{"formula": "bare monoclinic HfO2(001)", "case": "ordered monolayer of the phosphonic acid C2H7O3P (R-PO(OH)2 → RPO3H* + H*, R = ethyl, H* on a surface anion)", "xc": "r²SCAN+rVV10 on rev-vdW-DF2 geometries", "remark": "not checked against measurements; a small difference, which magnifies errors; at one density or more, protons moved, so the layer isn't quite the equation's product; at one density or more, includes a rearrangement of the surface", "reaction energy per added molecule (on going from 2.53 to 3.79 per nm², negative if favourable) [eV]": -2.8}
{"formula": "Hf(OiPr)4 adsorbed on amorphous SiO2 with 4.1 F per nm²", "case": "coverage 0.69 per nm², intact", "xc": "rev-vdW-DF2//r²SCAN+rVV10", "remark": "not checked against measurements; one small patch, and a learned potential made the glass; counts from the monomer, though the vapour can be largely dimers; the surface is metastable, as it has a lower form", "adsorption energy (negative if bound) [eV]": -1.14}
{"formula": "wurtzite Al0.75Sc0.25N with zirconium substituted on 6.25% of cation sites and a compensating cation-vacancy concentration of 2.08% of cation sites", "case": "(0001) film at +3% biaxial strain, one quasi-random Al32Sc12Zr3N48 cell", "xc": "DFT (r2SCAN)", "remark": "not checked against measurements", "longitudinal sound speed along c at open circuit [km/s]": 8.17}
{"formula": "additional Mo atom in phosphosilicate glass (PSG) containing one P atom for every eight Si atoms", "case": "charge 0, mean over cells' lowest sites", "xc": "DFT (r2SCAN)", "remark": "not checked against measurements; the glass is a bond-switching model", "solution energy (against bulk Mo) [eV]": 2.81, "solution energy (against a free Mo atom) [eV]": -2.80}
{"formula": "gas-phase reaction GaF2(OH) → GaF2 + OH", "xc": "CCSD(T)//PBE0-D3(BJ)", "remark": "not checked against measurements", "bond dissociation enthalpy at 298 K [kJ/mol]": 424.1}
{"formula": "indium gallium oxide (amorphous, 3 In per 1 Ga)", "case": "metal atom (of those within 4 Å) whose 1s level changes most at interstitial H (charge +1)", "xc": "LAK ΔSCF on r²SCAN geometries", "remark": "not checked against measurements; a learned potential made the glass; without the cell's charged background, about 0.2 eV higher per unit of positive charge; some sites include a lasting rearrangement of the glass", "core-level In 3d binding-energy shift (relative to its element's mean in the defect-free film, mean over 12 sites where that is In) [eV]": 0.16, "core-level In 3d binding-energy shift (relative to its element's mean in the defect-free film, lowest of 12 sites where that is In) [eV]": -0.45, "core-level In 3d binding-energy shift (relative to its element's mean in the defect-free film, highest of 12 sites where that is In) [eV]": 0.70, "core-level In 3d binding-energy shift (relative to its element's mean in the defect-free film, mean over the 4 sites where it's bonded to 5 O) [eV]": 0.27, "core-level In 3d binding-energy shift (relative to its element's mean in the defect-free film, mean over the 7 sites where it's bonded to 6 O) [eV]": 0.13}
{"formula": "rhombohedral lanthanum aluminium oxide", "sg": "No. 167", "case": "vacancy-vacancy pair (V_O–V_O), in its lowest form at each charge", "xc": "hybrid DFT (HSE06)", "remark": "rough, as the host's stress is far from linear; not checked against measurements", "change in formation energy at a hydrostatic volume change of -1.5% (charge 0) [meV]": -47, "change in formation energy at a hydrostatic volume change of +1.5% (charge 0) [meV]": 33, "change in formation energy at +2% biaxial strain in the (001) plane (charge 0) [meV]": 40, "change in formation energy at -1% strain under uniaxial stress along [100] in the most favourable orientation (charge 0) [meV]": -46, "change in formation energy at +1% strain under uniaxial stress along [100] in the most favourable orientation (charge 0) [meV]": -5}
{"formula": "clean (110) surface of RuAl", "case": "O atom (in CO; bonded to C) of reacted tricarbonyl(2,3-dimethylbutadiene)ruthenium (split into C8H10O2Ru (on Al and Ru) and CO (on Ru)), coverage 1.00 per nm²", "xc": "RPBE ΔSCF on r²SCAN+rVV10 geometries", "remark": "not checked against measurements; other products may be lower", "core-level O 1s binding-energy shift (relative to O bonded to C in gaseous Ru(dmbd)(CO)3, after adding the adsorbate-free surface's work function) [eV]": -3.69}
{"formula": "a bilayer of GaSe-type In2SSe (Se-In-In-S from the bottom) on InSe in AbbA CaaC stacking", "case": "sites lettered from the bottom, anions in capitals, strained to a common lattice", "xc": "r²SCAN+rVV10", "remark": "not checked against measurements", "energy relative to AbbA BccB stacking [meV per unit cell]": -0.26, "interlayer spacing between the facing atomic planes [Å]": 3.142, "electrostatic potential step (vacuum above minus below) [mV]": -170.2, "interlayer shear mode of rigid layers [cm-1]": 12.8, "interlayer breathing mode of rigid layers [cm-1]": 23.4, "electron transfer from the lower layer to the upper [×10¹² cm⁻²]": -0.24}
{"formula": "Si(111), with one H on each top Si atom, then modified (H replaced by F: 5.2 per nm²)", "case": "recoil ejection of SiF from the surface, kick along the outward normal to the group SiF as a whole, which has 3 Si-Si bonds to the surface and whose Si lies 1.62 Å below the highest atom, 1.15 nm² cell at 0 K, one trajectory after a recoil of 7.459 eV", "xc": "r²SCAN molecular dynamics", "magnetic moment within the SiF's atomic spheres (at 146.8 fs) [μB]": 0.25}
{"formula": "Ti(NH2)(HI)(ads) → Ti(NH2)(ads) + HI(ads) on mixed-terminated (N/Ti) TiN(100)", "xc": "harmonic transition-state theory on r²SCAN+rVV10//rev-vdW-DF2", "remark": "the same calculation in rev-vdW-DF2 missed its lab check on barriers", "log10 of the forward rate constant in s⁻¹ (200 °C)": 6.7, "log10 of the forward rate constant in s⁻¹ (300 °C)": 7.9, "log10 of the forward rate constant in s⁻¹ (400 °C)": 8.8}
{"formula": "one B atom filling a monovacancy 2.2 Å beneath the Ir(111) surface", "case": "B relaxes off the site", "xc": "BEEF-vdW on rescaled rev-vdW-DF2 geometries", "remark": "the same calculation in rev-vdW-DF2 missed its lab check on pure metals", "substitution energy (B taken from gaseous BH3 minus 3/2 H2, Ir returned to solid Ir) [eV]": 0.03, "segregation energy (from the like site 4.4 Å deep, negative if this site is favored) [eV]": -0.75}